Calculated properties

Within rev-vdW-DF2, atomic F on O-precovered Ru(0001) (9.8 O/nm²) (1.02 nm² surface supercell) is found to have a d$_{min}$(F–Ru), adsorbate F to surface Ru of 1.92 Å.